DFT results

monoclinic ZrO2 in P21/c, Hf on Zr's site next to Si on Zr's site, charge -1, spin 1/2, about C1 symmetry, nucleus: Zr with 7 O at 2.03 to 2.31 Å, 2.93 Å from the atom with the most spin by HSE (remark: the isotropic part lacks core polarization) => b(⁹¹Zr) (axial hf coupling, A∥ = a + 2b) -0.63 MHz